| Crystal | Symmetry | Theory | Remark | Highest zone-center phonon [cm-1] |
|---|---|---|---|---|
| zirconium(III) nitride (ZrN) | P63/mmc | optB88-vdW | without LO-TO splitting | 623 |